NiAs-type NiSe by DFT-r2SCAN -> field gradient Vzz (Ni) -0.007 ×10²¹ V/m², field gradient's asymmetry (Ni) 0.00, quadrupole coupling size (Ni) 0.029 MHz, highest NQR line (Ni) 0.015 MHz, field gradient Vzz (Se) -6.56 ×10²¹ V/m², field gradient's asymmetry (Se) 0.00